First-principles data

1. junction of two C11b-phase WSi2(110) electrodes with interfacial O at an areal density of 2.8 atoms nm⁻², stacking from bottom to top, close-packed rows parallel: r2SCAN (remark: an idealized interface; a lower structure may exist) Bader charge per area on the O (positive = electron loss) -4.5 e/nm²
2. the reaction Co(Me-amd)2* → Co(CH3NC(CH3)NCH2)(Me-amd)* + H* on Co/Si-terminated CoSi(100) precovered with 6.4 Cl per nm², 1.56 nm² cell, Me-amd: N,N'-dimethylacetamidinate: RPBE//rev-vdW-DF2 (remark: the reactant is unbound in this method, so this means little) energy barrier for the surface reaction from the adsorbed initial state 0.93 eV
3. zircon-type HfSiO4, Mg interstitial: r2SCAN closest magnesium–oxygen distance, charge state +2 1.90 Å, closest magnesium–oxygen distance, charge state 0 1.87 Å
4. decomposition of surface-bound RuI3 to RuI2* and I* on Ru/Si-terminated CsCl-type RuSi (110): optB88-vdW//rev-vdW-DF2 (remark: the same calculation in rev-vdW-DF2 missed its lab check) energy barrier for the surface reaction from the adsorbed initial state 0.13 eV
5. zirconium-doped wurtzite Al0.75Sc0.25N (6.25% of the cation sites) with 2.08% compensating cation vacancies, film orientation (0001), +1% biaxial strain, Al32Sc12Zr3N48 simulation cell, one quasi-random structure: r2SCAN+rVV10 (remark: this method missed its lab check) kt^2 23.4 %
6. HfO2 [Pca21], vacancy of Hf, charge -1, spin 1/2, about C1 symmetry, nucleus: Hf with 7 O at 2.05 to 2.31 Å, 4.16 Å from the atom with the most spin: HSE06 (remark: the state is in doubt; the electron may be partly the host's own; the isotropic part lacks core polarization) hafnium-177 hyperfine interaction tensor eigenvalue closest to zero 0.69 MHz, intermediate-magnitude principal value of the ¹⁷⁷Hf hyperfine tensor 0.74 MHz, largest-magnitude principal value of the ¹⁷⁷Hf hyperfine tensor 1.22 MHz
7. mono-H-terminated Si(100)-(2×1) (one H bonded to each dimer atom), etch step (*Si)2(*SiH)Si(OH) + HF(g) → (*Si)2SiF(OH) + *SiH2 (HF breaking the Si-Si dimer bond), surface unit cell of 1.18 nm²: transition-state theory on ωB97M-V//r2SCAN+rVV10 (remark: r2SCAN+rVV10 missed its lab check on barriers) log10 of the rate per vacant site in s⁻¹ for barrier crossing from the gas phase, 1 Torr and 25 °C -16.7, log10 of the rate per vacant site in s⁻¹ for barrier crossing from the gas phase, 1 Torr and 250 °C -8.3, log10 of the rate per vacant site in s⁻¹ for barrier crossing from the gas phase, 1 Torr and 600 °C -3.7, log10 k_ads→TS (s⁻¹) at 25 °C, adsorbed state as reactant -14.9, log10 k_ads→TS (s⁻¹) at 250 °C, adsorbed state as reactant -3.1, log10 k_ads→TS (s⁻¹) at 600 °C, adsorbed state as reactant 3.2
8. wurtzite Al0.67Sc0.33N(0001) capacitor with short-circuited Al(111) electrodes, 8 cation planes thick, ordered alloy with zigzag chains of the rarer cation, fcc Al strained to fit the film, abrupt single-domain model, with 1/3 N added for each outermost cation at its top interface, polarized away from the top interface: r2SCAN+rVV10 (remark: not checked against measurements; an electrode reconstructed; an electrode reconstructed in the reference capacitor) top-interface CBO shift from the stoichiometric-interface value -0.13 eV
9. gas-phase reaction GaEt3 + H2S → GaEt2(SH) + C2H6: transition-state theory on r2SCAN-D4//PBE0-D3(BJ) (remark: not checked against measurements; the barrier from the reactants' complex may be much higher) log10 of the pseudo-first-order rate coefficient (s⁻¹) at 200 °C under 100 Pa of the co-reactant 0.2, log10 of the pseudo-first-order rate coefficient (s⁻¹) at 300 °C under 100 Pa of the co-reactant 0.6, log10 of the pseudo-first-order rate coefficient (s⁻¹) at 400 °C under 100 Pa of the co-reactant 0.9
10. a-InZnO (In:Zn = 5:1), O atom (bonded to 3 In and 1 Zn at 2.13 to 2.16 Å), defect-free quenched configuration #2: r2SCAN (remark: such values missed their lab check; a learned potential made the glass) ¹⁷O quadrupole coupling C_Q (eQV_zz/h) 2.46 MHz, quadrupolar asymmetry 0.72
11. layer of CHC adsorbed on the silicon-terminated (10-11) face of hexagonal-phase MoSi2, 1.07 nm² surface supercell: rev-vdW-DF2 WF at 4.7 per nm² 4.07 eV, layer-averaged Bader charge of the adsorbates at a surface density of 4.7 nm⁻² -2.29 e, WF at 6.6 per nm² 3.84 eV, layer-averaged Bader charge of the adsorbates at a surface density of 6.6 nm⁻² -2.03 e
12. a-InGaZnO4, Zn atom (bonded to 4 O; to 5 O without the defect; 2.41 Å from the defect) at interstitial H (charge -1; as a hydroxyl; nearest metals Zn at 2.4 Å, Ga at 2.5 Å, Ga at 2.5 Å, In at 2.7 Å and Zn at 3.2 Å): LAK on r2SCAN geometries (remark: such values missed their lab check; a learned potential made the glass; metals trap two of the electrons, and in HSE06 such forms are almost never as stable as charge +1; includes a lasting rearrangement of the glass) ⁶⁷Zn quadrupolar coupling constant C_Q 26.2 MHz
13. HfO2 layer on the (110) surface of GaAs, model's 2 Hf atoms bonded to six O and one As in the amorphous HfO2 in a stack: PBEsol on HSE06 geometries (remark: atoms' shifts narrowly missed their lab check; one small model of the interface; the frozen core made Hf's shifts 21% too large in test molecules) mean initial-state Hf 4f BE shift vs. the mean line inside the a-HfO2 0.12 eV, lowest initial-state Hf 4f BE shift with respect to the average line position inside the a-HfO2 0.05 eV, Hf 4f ΔBE_max (initial state, vs. a-HfO2 interior mean) 0.19 eV
14. the gas-phase reaction AsCl2(NCO) → AsCl2 + NCO: a collision-limit estimate on ωB97M-V//PBE0-D3(BJ) (remark: not checked against measurements) log10 of the upper limit to the high-pressure-limit rate constant (s⁻¹) at 200 °C -16.1, log10 of the upper limit to the high-pressure-limit rate constant (s⁻¹) at 300 °C -10.1, log10 of the upper limit to the high-pressure-limit rate constant (s⁻¹) at 400 °C -5.8
15. Σ17 (530)/[001] symmetric tilt GB in a bcc W bicrystal: PBEsol (remark: not checked against measurements) work of separation 5.27 J m⁻²
16. non-crystalline In–Ga–Zn oxide with [In]:[Ga]:[Zn] = 5:1:6, Zn atom (bonded to 4 O at 1.93 to 2.01 Å) (the lower in coupling of 2 such), defect-free quenched configuration #1: r2SCAN (remark: such values missed their lab check; a learned potential made the glass) ⁶⁷Zn quadrupolar coupling constant C_Q -11.0 MHz, quadrupolar asymmetry 0.66
17. bare TiN(100), tricarbonyl(trimethylenemethane)ruthenium adsorbed on a full inhibitor layer of hexanethiol (bound by HexSH → C6H13S* + ½ H2; 5.6 per nm²), 1.78 nm² cell, gas at 10 Pa: transition-state theory on r2SCAN+rVV10 (remark: not checked against measurements; its electronic state is in doubt; with estimated vibrations) log₁₀ of the equilibrium fractional surface coverage of the undissociated molecule at 250 °C, reactions excluded -11.6
18. Lu,Ta-codoped polar orthorhombic ZrO2 (Pca2₁) with 3.12% Lu and 3.12% Ta on the cation sites, mechanically free, single Zr30LuTaO64 SQS, monodomain, long axis as 1, polarization as 3, sign of P taken from the fluorite reference: HSE06 (remark: not checked against measurements) elastic constant C44 89 GPa, elastic constant C55 82 GPa, elastic constant C66 121 GPa
19. reversible dissociation of C6H15NO3(aq) to C6H14NO3⁻(aq) and H⁺(aq), ligand, in any protonation state: triethanolamine: ωB97M-V/SMD//B3LYP-D4 with 12 explicit outer waters (remark: the method's mean absolute error on like measurements is 1.1 log units) acid dissociation exponent at 25 °C 13.6, ΔG°_rxn(25 °C) 77.5 kJ/mol
20. dried amorphous SiO2, with strained, exposed Si and 1.4 free OH per nm², C atom (in C2H3O2; bonded to 3 H and C) of reacted acetic acid (split into C2H3O2 (on Si) and H (on O)), coverage 0.69 per nm²: HSE06 ΔSCF on r2SCAN+rVV10 geometries (remark: not checked against measurements; one small patch, and a learned potential made the glass; the surface is metastable, as it has a lower form; other products may be lower) C 1s core-level shift with respect to C bound to 3 H and another C in gaseous AcOH 0.02 eV
21. precursor complex for the gas-phase CuCl + SiCl2 → Cu(SiCl3) insertion, spin singlet: r2SCAN-D4//ωB97X-D3(BJ) (remark: not checked against measurements) H_rel (298 K, separated reactants as zero) -195.9 kJ/mol
22. β-Si3N4(0001) termination carrying 6.0 NH2 + 6.0 NH per nm², Mo atom (in F5Mo; bonded to 5 F, and to N of the surface) of the adsorbed product of the step N-H* + MoF6 → N-MoF5* + HF, surface concentration Γ = 0.67 nm⁻²: PBEsol ΔSCF on r2SCAN+rVV10 geometries (remark: its lab check passed, but had no case like this; its calibration, in a metal, may not carry over; the product may have lower forms; less sure, as electrons probably drifted into a level that the hole pulls down; functionals disagree widely; less sure for a transition metal in a compound) binding energy Eb of the molybdenum 3d5/2 level with respect to the vacuum level of the surface without adsorbates (calibrated to one measured line) 235.85 eV
23. gas-phase dissociative electron attachment e⁻ + SnH3(iPr) → SnH2(iPr)⁻ + H: r2SCAN-D4//ωB97X-D3(BJ) (remark: not checked against measurements) thermodynamic energy threshold E_thr at 0 K 1.33 eV
24. pair of neutral Rb and Te atoms in vacuum, lowest electronic state found, relative to the separated-atom limit: scalar-relativistic r2SCAN (remark: not checked against measurements) interaction energy at a separation of 2.2 Å 2.032 eV, interaction energy at a separation of 2.4 Å -0.122 eV, interaction energy at a separation of 2.6 Å -1.262 eV
25. gaseous In(nPr)3: PBE0-D3(BJ) In-C bond length (central atom to ligand) 2.183 Å, intrinsic atomic orbital charge on the central In 0.89 e, net Bader charge on the In center 1.19 e
26. decomposition of adsorbed CH2NH2 to adsorbed CH2 and adsorbed NH2 on Al-terminated θ-CuAl2(001): rev-vdW-DF2 C-N bond length in the transition state (breaking bond) 2.07 Å, TS imaginary mode frequency with a frozen slab (absolute value) 414 cm⁻¹, Q_ads^TS (Bader, net) -1.32 e, zero-point vibrational energy correction to the forward reaction barrier -0.15 eV
27. wz-AlN:Ca,Si with 8.33% Ca and 8.33% Si as percentages of all cation sites, film orientation (0001), -2% biaxial strain, Al40Ca4Si4N48 simulation cell, one quasi-random structure: HSE06 on r2SCAN+rVV10 geometries (remark: this method missed its lab check) calculated E_gap (counting any defect levels) 4.54 eV
28. an extra Ru atom in amorphous Ta3N5, mean over cells' lowest sites: HSE06 on r2SCAN geometries (remark: not checked against measurements; a learned potential made the glass) E(4+/3+) - E_VBM 0.65 eV, E(3+/2+) - E_VBM 1.01 eV
29. AlN, Ag_i migration, path: the lowest for long-range travel within one plane, charge +1: PBEsol (remark: not checked against measurements) lowest principal component of the activation elastic dipole tensor, transition state minus the orientation average of the ground state (positive if the crystal expands) 1.1 eV, intermediate principal component of the activation elastic dipole, saddle point minus orientation-averaged ground state (positive if it expands the crystal) 3.5 eV, largest principal value of the saddle-point elastic dipole tensor relative to the orientationally averaged ground-state dipole tensor (positive for lattice expansion) 4.8 eV
30. InGaZnO4 (R3m) with Si on 4% of the In sites (4.9×10²⁰ cm⁻³), crystal with Ga and Zn in separate layers, periodic array of neutral dopants, at the undoped r2SCAN lattice, no spin-orbit coupling: LAK on r2SCAN geometries (remark: the same calculation in HSE06 missed its lab check) calculated doped-minus-undoped band gap difference using the host-like band edges -0.048 eV
31. a-MoO3 with 4.1 OH/nm² (Mo native oxide model), reaction [C4H9S]* + MoO2Cl2 → Cl* + [C4H9S]MoO2Cl at a full inhibitor layer of butanethiol (bound by BuSH + OH* → C4H9S* + H2O; 4.1 per nm²), 1.46 nm² surface unit cell: rev-vdW-DF2//r2SCAN+rVV10 (remark: not checked against measurements; one patch of a glass that a learned potential made) ΔE_rxn (separated reactants → separated products) 1.47 eV
32. a-Al2O3 with a surface OH coverage of 7.2 per nm², inhibitor layer of butyl(dimethylamino)dimethylsilane (bound by SiMe2(nBu)(NMe2) + H* → SiC6H15* + C2H7N), 1.11 nm² surface unit cell: rev-vdW-DF2//r2SCAN+rVV10 (remark: r2SCAN+rVV10 missed its lab check on layers' densities and losses; one patch of a glass that a learned potential made; the slab has a lower form) mean reaction energy of the molecules added between 0 and 0.9 per nm² -1.24 eV, mean reaction energy of the molecules added between 0.9 and 1.8 per nm² -1.19 eV, mean reaction energy of the molecules added between 1.8 and 2.7 per nm² -0.80 eV, mean reaction energy of the molecules added between 2.7 and 3.6 per nm² -0.05 eV